Simulation summary

Crystal & Symmetry & System & Functional & Remark & Result \\
\hline
Hf$_{2}$MgN & C2/m & - & HSE06 hybrid DFT & - & theoretical band-gap energy 0.00 eV \\
Au2SiSe2S & Cmc21 & - & HSE06 hybrid DFT & doubtful: it relaxed to a cell whose proportions differ from the given one's by over 8% & conduction-band effective mass 0.76 m₀ \\
PtFe$_{7}$ & Cmmm & (010) plane strained biaxially by +2% & DFT (PBEsol) & - & atomic volume 12.0 Å³ per atom \\
FeHfScGe$_{2}$ & C2/m & - & r2SCAN meta-GGA & - & density ρ 8.534 g/cc; mean nearest-neighbour (NN) spacing 2.479 angstrom; lattice parameter a 9.940 angstrom; cell length b 3.958 angstrom; cell parameter along the c axis 9.582 angstrom; conventional unit-cell parameter β 118.8 ° \\